First-principles data

compound & case & functional & remark & result \\
\hline
polar orthorhombic ZrO$_2$ (space group 29) with cation-site Ca at 6.25% and compensating O vacancies on 3.12% of the O sublattice & zero external stress, single Zr$_{30}$Ca$_2$O$_{62}$ SQS cell, lowest-lying free (unconstrained) switching path found, 32-f.u. cell & GGA-PBEsol & not checked against measurements; the polar phase is strongly distorted & barrier height for polarization switching 20.6 meV per formula unit \\
wz-AlN & (0001)-oriented film at +3% epitaxial strain, biaxial, uniform switching through the hexagonal layered (h-BN-type) phase & RPA@r2SCAN on r2SCAN+rVV10 geometries & not checked against measurements & barrier height for polarization switching 219.0 meV per formula unit \\
Y,F-codoped polar orthorhombic HfO$_2$ (Pca2₁) with Y on 3.12% of cation sites and F on 1.56% of anion sites & zero stress, single Hf$_{31}$YO$_{63}$F SQS, homogeneous polarization switching via the tetragonal phase & HSE06 on r2SCAN+rVV10 geometries & not checked against measurements & barrier height for polarization switching 77.9 meV per formula unit \\
La–Al co-doped polar o-phase Hf$_{0.5}$Zr$_{0.5}$O$_2$ (Pca2_1) with La on 6.25% and Al on 6.25% of cation sites, compensated by vacancies on 3.12% of O sites & zero external stress, single Hf$_{14}$Zr$_{14}$La$_2$Al$_2$O$_{62}$ SQS cell, lowest-lying free (unconstrained) switching path found, 32-f.u. cell & r2SCAN+rVV10 & not checked against measurements; the polar phase is strongly distorted; the path passes a structure below both polar states & barrier height for polarization switching 5.5 meV per formula unit \\
La-substituted wurtzite Al$_{0.75}$Sc$_{0.25}$N (8.33% cation-site substitution) & (0001) epitaxial film, 0% biaxial strain, alloy modeled by one Al$_{32}$Sc$_{12}$La$_4$N$_{48}$ SQS, polarization reversal of 48 formula units along the lowest path found without constraints & GGA-PBEsol & not checked against measurements & barrier height for polarization switching 61.7 meV per formula unit \\
wurtzite AlN with La on 16.7% of the cation sites & (0001) film at +3% biaxial strain, one quasi-random Al40La8N48 cell, uniform polarization reversal through the layered hexagonal structure & GGA-PBEsol & not checked against measurements & barrier height for polarization switching 264.3 meV per formula unit; end-point energy difference of the switching path (final minus initial) at fixed dopant arrangement 8.2 meV per formula unit; P$_s$ along c (ΔP/2) 107.6 μC/cm2 \\
wurtzite GaN with Y on 8.33% of the cation sites & (0001) film at +2% biaxial strain, one quasi-random Ga44Y4N48 cell, uniform polarization reversal through the layered hexagonal structure & HSE06 on r2SCAN+rVV10 geometries & not checked against measurements & barrier height for polarization switching 421.5 meV per formula unit \\
wurtzite-type AlN with La substituting 8.33% of the cations in c-axis-oriented columns & mechanically free, Al$_{44}$La$_4$N$_{48}$ cell, lowest of the unconstrained pathways found for reversing the polarization of 48 formula units & DFT-LDA & not checked against measurements & barrier height for polarization switching 78.5 meV per formula unit \\
polar orthorhombic (Pca21) ZrO2 with Y on 12.5% of the cation sites, Ti on 6.25% of the cation sites and compensating vacancies on 3.12% of the O sites & stress-free, one quasi-random Zr26Y4Ti2O62 cell, lowest unconstrained path found for polarization reversal in 32 formula units & DFT-LDA & not checked against measurements; the polar phase is strongly distorted & barrier height for polarization switching 56.4 meV per formula unit \\
In- and Nb-codoped o-ZrO$_2$ (Pca2₁), In at 6.25% and Nb at 6.25% of the cation sublattice & mechanically free, single SQS configuration Zr$_{28}$In$_2$Nb$_2$O$_{64}$, uniform polarization flip, spacer layers turn polar and polar layers turn into spacers & r2SCAN+rVV10 & not checked against measurements; another path to the same state is lower & barrier height for polarization switching 87.8 meV per formula unit \\
wurtzite Al0.67Sc0.33N with Ga on 8.33% of the cation sites & stress-free, one quasi-random Al28Sc16Ga4N48 cell, uniform polarization reversal through the layered hexagonal structure & GGA-PBEsol & not checked against measurements & barrier height for polarization switching 68.2 meV per formula unit; end-point energy difference of the switching path (final minus initial) at fixed dopant arrangement 2.0 meV per formula unit \\
wurtzite Al$_{0.67}$Sc$_{0.33}$N:Mg (6.25% of cation sites) with compensating N vacancies (2.08% of N sites) & zero external stress, single Al$_{29}$Sc$_{16}$Mg$_3$N$_{47}$ SQS cell, lowest-lying free (unconstrained) switching path found, 48-f.u. cell & GGA-PBEsol & not checked against measurements & barrier height for polarization switching 36.8 meV per formula unit \\